According to DFT (r2SCAN), yttrium copper oxide (Y$_{3}$CuO$_{6}$) [Ia$\bar{3}$, #206] has a density of 5.17 g/cm³, an energy above competing phases of 181 meV/atom and a cohesive energy of 6.24 eV/atom.

According to DFT (r2SCAN), Co16FeGe7O32 [P-43m] has a density of 5.86 g/cm³, an energy above competing phases of 15 meV/atom, a cohesive energy of 4.99 eV/atom and a states at Fermi level of 0.25 per eV per atom.

According to DFT (r2SCAN), Heusler InPd$_{2}$Lu [Fm$\bar{3}$m, #225] has a density of 11.29 g/cm³, an energy above competing phases of -46 meV/atom, a cohesive energy of 4.62 eV/atom and a states at Fermi level of 0.43 per eV per atom.

According to r2SCAN+D4, Li2TeI6 [R-3] has a density of 4.68 g/cm³ and an energy above competing phases of -17 meV/atom.

According to DFT (r2SCAN), intermetallic Sr$_{2}$Zn$_{3}$ [Cmcm, #63] has a density of 4.45 g/cm³, an energy above competing phases of 2 meV/atom, a cohesive energy of 1.83 eV/atom and a states at Fermi level of 0.81 per eV per atom.

At the DFT (r2SCAN) level, Sc5Si3 [P63/mcm] shows a density of 3.27 g/cm³, an energy above competing phases of -89 meV/atom, a cohesive energy of 5.07 eV/atom and a states at Fermi level of 0.60 per eV per atom. In experiments on it, the density is 3.299 g/cm³ (X-ray).

According to DFT (r2SCAN), ordered Cd$_{0.25}$Zn$_{0.75}$Se [P$\bar{4}$3m, #215] has a density of 5.36 g/cm³, an energy above competing phases of 14 meV/atom and a cohesive energy of 2.76 eV/atom.

According to DFT (r2SCAN), intermetallic V$_{2}$Mo$_{13}$ [P$\bar{1}$, #2] has a density of 9.75 g/cm³, an energy above competing phases of 1 meV/atom, a cohesive energy of 5.55 eV/atom and a states at Fermi level of 0.47 per eV per atom.

According to DFT (r2SCAN), alpha-WO$_{3}$ [P4/nmm, #129] has a density of 6.90 g/cm³, an energy above competing phases of 10 meV/atom and a cohesive energy of 6.43 eV/atom. In experiments on WO3 (P21/c), the density is 7.16 g/cm³ and the cohesive energy is 2439.8 kJ/mol (enthalpy of atomisation at 298.15 K).

At the DFT (LDA) level, Nb3Te2 [I4/mmm] shows a density of 8.27 g/cm³, an energy above competing phases of 17 meV/atom and a states at Fermi level of 0.51 per eV per atom.

According to DFT (r2SCAN), 1:2 ordered perovskite Nb$_{2}$CoBa$_{3}$O$_{9}$ has a density of 6.48 g/cm³, an energy above competing phases of -20 meV/atom and a cohesive energy of 6.24 eV/atom.

At the DFT (r2SCAN) level, Ce5CO4 [I4/m] shows a density of 7.93 g/cm³, an energy above competing phases of 1 meV/atom, a cohesive energy of 6.47 eV/atom and a states at Fermi level of 0.83 per eV per atom.